Calculated properties

Task: estimate the PBE result for AlAsO4 (space group I-4).
Answer: static dielectric constant κ 4.3

Q: What does PBE give for a two-dimensional structure of MnBi<sub>2</sub>S<sub>2</sub>Te<sub>2</sub> (remark: doubtful)?
A: The CBM depth below vacuum is 3.85 eV.

Q: What does r2SCAN give for Hf<sub>2</sub>ZrRuN<sub>4</sub> (space group Pmmm) (+1.6% biaxial strain in the (001) plane)?
A: The lattice parameter a is 3.263 Å, the unit cell dimension b is 4.608 Å, the unit cell dimension c is 6.118 Å, the ρ is 10.93 g/cm^3, the ⟨d<sub>NN</sub>⟩ is 2.223 Å and the min. Zr–1NN distance is 2.254 Å.

Q: What does PET-OMat-S (machine-learned potential) give for Fe<sub>4</sub>Co<sub>3</sub>Pt (space group Im-3m)?
A: The G<sub>VRH</sub> is 43.74 GPa, the VRH-averaged elastic modulus E is 120.4 GPa, the elastic constant C<sub>11</sub> is 170.3 GPa, the elastic constant C<sub>12</sub> is 157.6 GPa and the elastic constant C<sub>44</sub> is 117.1 GPa.

Task: estimate the PBEsol result for SnSi3CGe3 (space group Cm) (+0.5% biaxial strain in the (100) plane).
Answer: lattice parameter a 12.54 Å, unit cell dimension b 3.854 Å, unit cell dimension c 6.667 Å, ρ 4.528 g/cm^3, ⟨d<sub>NN</sub>⟩ 2.191 Å and min. Sn–1NN distance 2.302 Å

Q: What does PET-MAD-S 1.6 (machine-learned potential) give for PbSiCSn (space group P3m1)?
A: The volume per atom is 21.4 Å^3/atom.

Q: What does revPBE give for NbWV<sub>2</sub>O<sub>8</sub> (space group P2/m) (+1% uniaxial strain along [100])?
A: The N(E) within ~0.4 eV of E<sub>F</sub> is 0.479 states/eV per atom, the spin polarization around the Fermi energy is 73.90 % and the largest single-site spin moment (m<sub>max</sub>) is 1.666 μB.

Q: What does PBE give for silver indium sulfide (space group R-3m)?
A: The lowest zone-center optical phonon frequency (negative if imaginary) is 55.90 1/cm.

Task: estimate the PBE result for Zr<sub>3</sub>Ta<sub>3</sub>In<sub>4</sub> (space group Amm2).
Answer: ρ 9.992 g/cm^3, ⟨d<sub>NN</sub>⟩ 2.829 Å, lattice parameter a 3.668 Å, unit cell dimension b 10.71 Å, unit cell dimension c 10.79 Å and mean first-shell distance at the In site 2.987 Å

Task: estimate the MACE-MPA-0+D3(BJ) (machine-learned potential) result for ScIn<sub>2</sub>GaO<sub>6</sub> (space group R3).
Answer: enthalpy of formation -2.33 eV atom⁻¹

Task: estimate the PBE result for Cs<sub>2</sub>HF (space group R-3m) (+2.4% uniaxial strain along [0001]).
Answer: lowest zone-center optical phonon frequency (negative if imaginary) 35.30 1/cm

Task: estimate the HSE06 result for tetragonal SnRuSr2O6 (space group P4/mbm, No. 127).
Answer: largest single-site spin moment (m<sub>max</sub>) 1.460 μB